[LDA] Cd4 Mn1 S5 (#160), ε_biax = -3% in the (0001) plane, all other strains zero (remark: doubtful): longest S–neighbour distance in the first coordination sphere = 2.453 Å
[r²SCAN+D3(BJ)] paraelectric SbSI, uniaxially strained by -1.2% along [010]: longest S–neighbour distance in the first coordination sphere = 2.686 Å, average transverse strain = 0.365 %